First-principles data

[r2SCAN+rVV10] (101)-oriented alpha-cristobalite SiO2 with 4.9 Q3 Si-OH surface sites per nm², band of the O-H stretch of hydrogen-bonded OH bonded to Si (the 3rd highest in wavenumber of 3 such; one mode per cell) at the reacting site after the step O-SiMe3* + Sn(NMe2)4 → O-Sn(NMe2)3* + SiMe3(NMe2) (earlier: SiMe3(NMe2) binds at O-H and loses NMe2 as HNMe2), 1.6 nm² per periodic cell (remark: such values missed their lab check in r2SCAN+rVV10; the product may have lower forms; rough for a hydrogen-bonded group): anharmonic wavenumber (Morse estimate) = 2589 cm-1